{"formula": "zinc oxide", "case": "substitutional Ga on the Zn site (Ga_Zn), Δμ_i = 0 for all elements, relative to the elemental phases", "xc": "r²SCAN with HSE06 band edges", "remark": "not checked against measurements", "midgap formation energy [eV]": -1.80, "most stable charge state with the Fermi level at midgap [e]": 1}
{"formula": "B–Mn pair (neutral atoms, isolated)", "case": "lowest unrestricted SCF solution located", "xc": "scalar-relativistic r²SCAN", "S² expectation value at an internuclear distance of 0.35 Å": 0.00, "S² expectation value at an internuclear distance of 0.4 Å": 0.00, "S² expectation value at an internuclear distance of 0.45 Å": 0.00, "S² expectation value at an internuclear distance of 0.5 Å": 0.00, "S² expectation value at an internuclear distance of 0.6 Å": 2.00, "S² expectation value at an internuclear distance of 0.7 Å": 2.00}